First-principles data

* SiBCN glass (H atomic fraction 8%, model stoichiometry Si28B24N54C8H10), reaction B-C + H2O → B-OH + H-C of one molecule with one B-C bond, at one 1.6 Å bond picked as typical, with the attacked B bonded to 2 N and 1 C, and the leaving C to 4 B at angles of 108°, 118° and 119° to the bond: r²SCAN+rVV10 (remark: this method missed its lab check on reaction energies; the glass is a bond-switching model; this glass's gap and easiest reactions may be those of defects) E(product) − E(empty glass) − E(free molecule) 0.37 eV
* V_O in TaN(001)/a-HfO2/TaN(001) with 4.8 additional O/nm², 7.9 Å from the electrode's outer plane at interface 1, in the amorphous HfO2, at a site bonded to 4 Hf, 8.0×10¹³ per cm²: r2SCAN (remark: one site in one model; only metastable here; not checked against measurements) E_f at the electrode's E_F (O2 molecule reference) 6.18 eV, reaction energy for O scavenging from this site by an existing N vacancy in the electrode (negative = exothermic) 4.27 eV, energy to move O from this site to the nearer interface (negative if favorable) 2.72 eV
* acetic acid adsorbed on bare Si(100), with buckled dimers (p(2×2)), coverage 0.85 per nm², intact: r²SCAN+rVV10 shortest bond length between an C atom of the adsorbate and an Si atom of the surface 2.03 Å, shortest bond length between an O atom of the adsorbate and an Si atom of the surface 1.70 Å, largest C-O bond length change, adsorbed minus free molecule 0.239 Å, largest C-C bond length change upon adsorption 0.008 Å, largest C-H bond length change, adsorbed minus free molecule 0.006 Å
* the reaction cyclo[CH2CH2CH2CH2CH]* → cyclo[CH2CH2CH2CHCH]* + H* on Al/Ni-terminated NiAl(110): harmonic transition-state theory on r²SCAN+rVV10//rev-vdW-DF2 (remark: the same calculation in rev-vdW-DF2 missed its lab check on barriers) log10(k_f/s⁻¹) at 200 °C 8.5, log10(k_f/s⁻¹) at 300 °C 9.3, log10(k_f/s⁻¹) at 400 °C 9.8, log10 k_b (s⁻¹ per site, unit coverages) at 300 °C 5.6
* formation of Al(CH3)* and N(CH3)2* from Al(N(CH3)2)(CH3)* on the Al-terminated γ-TiAl(110) slab: rev-vdW-DF2 TS Al···N distance (bond cleavage) 3.37 Å, imaginary frequency of the transition state (magnitude, rigid slab) 63 1/cm, q_Bader(ads) at the TS -0.87 e, ZPVE correction to the forward barrier height -0.04 eV
* antipolar orthorhombic (Pbca) HfO2 with La on 6.25% of the cation sites and compensating vacancies on 1.56% of the O sites, with the dopants filling adjacent cation planes in turn, normal to the polar phase's c axis, stress-free, Hf30La2O63 cell: HSE06 on r²SCAN+rVV10 geometries (remark: not checked against measurements) highest occupied energy level vs. that of the polar Pca2_1 polymorph, aligned on the anions -0.06 eV, ΔE_C relative to the polar Pca21 phase (aligned at the anions) 0.07 eV
* a-Si2N2O, one H2 molecule, at one cell's bottleneck, in a ring of 5 Si and 5 N atoms, centred 2.09 Å from the nearest atom of the undisturbed glass, closest contact H to O 2.21 Å, at the transition state: r²SCAN+rVV10 (remark: a learned potential made the glass) largest harmonic wavenumber of the guest species with the host immobilized 4380 1/cm, harmonic vibrational frequency of the guest's 2nd highest mode with the glass atoms frozen 1030 1/cm, 3rd highest harmonic frequency of the guest (host atoms fixed) 750 1/cm, harmonic vibrational frequency of the guest's 4th highest mode with the glass atoms frozen 690 1/cm, harmonic vibrational frequency of the guest's 5th highest mode with the glass atoms frozen 540 1/cm
* initially bare α-quartz SiO2(0001), closed by siloxane bridges, after adsorbing 2.8 HF per nm², 1.44 nm² cell: r²SCAN+rVV10 (remark: a rebuilt layer, which a real surface needn't reach; from a provisional projection) avg. ICOHP (O–Si back bonds, intact), before modification, surface O binding 1 added H -8.95 eV, mean ICOHP of the intact O–Si back bonds after modification, for surface O bonded to 1 added H -9.50 eV
* gaseous Hf(SMe)4, name: tetrakis(methanethiolato)hafnium: r²SCAN-D4//ωB97X-D3(BJ) (remark: not checked against measurements) VIE 8.12 eV, AIE 7.94 eV, electron affinity at the fixed neutral geometry 0.45 eV, adiabatic electron affinity 1.05 eV, VDE (anion) 1.40 eV
* gas-phase dissociative electron attachment e⁻ + Ge(OH)(dmamp) → Ge(OH)⁻ + dmamp, dmamp: 1-dimethylamino-2-methyl-2-propoxo: r²SCAN-D4//ωB97X-D3(BJ) (remark: not checked against measurements) thermochemical reaction threshold ΔE(0 K) 3.43 eV
* amorphous indium-gallium oxide (1:1 In:Ga), O atom (neighbours Ga at 1.88 Å (which has 5 O), Ga at 1.89 Å (4 O), In at 2.17 Å (5 O)), defect-free, quenched sample 1: LAK ΔSCF on r²SCAN geometries (remark: not checked against measurements; a learned potential made the glass) O 1s core-level shift (CLS) from the mean O binding energy in the pristine film 0.00 eV
* gas-phase dissociative electron attachment e⁻ + Te(NMe2)(OH) → Te(OH)⁻ + NMe2: r²SCAN-D4//ωB97X-D3(BJ) (remark: not checked against measurements) thermochemical reaction threshold ΔE(0 K) 0.04 eV
* an antiparallel bilayer of MoSe2 in AbA AcA stacking, sites lettered from the bottom, anions in capitals: LDA (remark: not checked against measurements) stacking energy relative to AbA BaB 76.65 meV per unit cell, spacing of the atomic planes bounding the van der Waals gap 3.748 Å
* bare, unpassivated (100) MgO, O atom (in CHO2; bonded to C, and to Mg of the surface; accepting an H bond from O; one of 2 alike) of reacted HCOOH (split into CHO2 (on Mg) and H (on O)), coverage 0.71 per nm²: r²SCAN ΔSCF on r²SCAN+rVV10 geometries (remark: other products may be lower) BE(O 1s) relative to E_vac of the surface prior to adsorption (single-line experimental calibration) 536.34 eV, O 1s BE shift from the substrate signal 2.47 eV, O 1s initial-state shift vs. the substrate line 1.60 eV, relaxation contribution to the O 1s chemical shift with respect to the substrate peak 0.87 eV
* isolated neutral He–Co diatomic system, lowest electronic state found, spin-unrestricted: scalar-relativistic r²SCAN net number of unpaired electrons at 0.6 Å 1, net number of unpaired electrons at 0.7 Å 1, net number of unpaired electrons at 0.8 Å 1, net number of unpaired electrons at 0.9 Å 1, net number of unpaired electrons at 1 Å 1, net number of unpaired electrons at 1.4 Å 3
* Ru(acac)3* → Ru(acac)2* + acac* on H-precovered Ru(0001) (7.5 H/nm²), 1.59 nm² cell, acac: acetylacetonate: rev-vdW-DF2 (remark: this method missed its lab check on clean surfaces' barriers; DFT didn't follow the whole path) E_a from the adsorbed reactant 0.27 eV